Calculations on monoclinic CrMgP₂O₇ [C2] with PBEsol+U yield a largest spin moment on one atom of 3.844 μB.